First-principles data

CaZn$_3$Se$_4$ (Pm, no. 6) by vdW-DF2 => calculated band gap 0.77 eV
TaNb$_3$V$_2$C$_3$ (P3m1, no. 156) by DFT (PBEsol) => lowest optical phonon at the zone centre (negative if imaginary) 41.77 cm⁻¹
Al$_6$P$_3$As$_2$Sb (Pmm2, no. 25) by HSEsol => volume 22.3 Å³/atom
ordered In$_{0.75}$Ga$_{0.25}$Se$_{0.5}$S$_{0.5}$ (R3m, no. 160), +2% biaxial strain in the (0001) plane by PBEsol+D3 => volume 26.0 Å³/atom